DFT results

zircon-type hafnium silicate, (110) face, 6.9 Å thin film by GGA-PBEsol (remark: doubtful: it includes the strain energy of another functional's geometry) -> surface energy 1.50 J m⁻²